Q: What does rev-vdW-DF2//r²SCAN+rVV10 give for the reaction Ru(EtCp)(dmpd) → RuC14H20* (in which its Ru-C bond parts; Ru(EtCp)(dmpd) = (2,4-dimethylpentadienyl)(ethylcyclopentadienyl)ruthenium) on amorphous MoO3 with 4.1 OH/nm² (model of the native oxide on Mo) (A = 1.46 nm² per cell) (remark: r2SCAN+rVV10 missed its lab check on barriers; a spin crossing wasn't calculated; an approximate top, which may be no true saddle; its electronic state is in doubt; one patch of a glass that a learned potential made; the path was followed in a higher electronic state)?
A: The apparent activation energy relative to the separated reactants is -0.59 eV.

Q: What does r²SCAN+rVV10 give for the reaction HfCl4 → HfCl3* + Cl* at a full inhibitor layer of benzoic acid (bound by PhCOOH → C7H5O2* + ½ H2; 2.0 per nm²), less one molecule per cell, on bare W(110) surface (A = 1.48 nm² per cell)?
A: The Bader atomic charge of the W atom taking part in the reaction, at the transition state is 0.03 e, the Bader atomic charge of the Hf atom taking part in the reaction, at the transition state is 1.82 e and the Bader atomic charge of the Cl atom taking part in the reaction, at the transition state is -0.66 e.

Task: estimate the rev-vdW-DF2//r²SCAN+rVV10 result for tricarbonyl(trimethylenemethane)ruthenium adsorbed on a full inhibitor layer of 2,2,6,6-tetramethyl-3,5-heptanedione (enol) (bound by Hthd → C11H19O2* + ½ H2; 1.7 per nm²), less one molecule per cell, on bare TiN(100) surface (A = 1.78 nm² per cell) (remark: not checked against measurements; its electronic state is in doubt).
Answer: ΔE_ads for the molecularly adsorbed state (negative = stable) -0.98 eV

Task: estimate the transition-state theory on optB88-vdW//r²SCAN+rVV10 result for the reaction [C4H9S]* + Ta(NtBu)(NMe2)3 → NMe2* + [C4H9S]Ta(NtBu)(NMe2)2 (Ta(NtBu)(NMe2)3 = (tert-butylimido)tris(dimethylamido)tantalum) at a full inhibitor layer of butanethiol (bound by BuSH → C4H9S* + ½ H2; 5.7 per nm²) on bare Ru(0001) surface (1.57 nm² surface unit cell, gas-phase pressure of 10 Pa) (remark: not checked against measurements; a surface atom is drawn up, over an unknown barrier; from a constrained structure, not a true saddle; the final products' energy is unknown; with estimated vibrations).
Answer: lg(r_net / s⁻¹) per site, competing pathways excluded, T = 150 °C -99.1, lg(r_net / s⁻¹) per site, competing pathways excluded, T = 250 °C -81.5 and lg(r_net / s⁻¹) per site, competing pathways excluded, T = 350 °C -69.4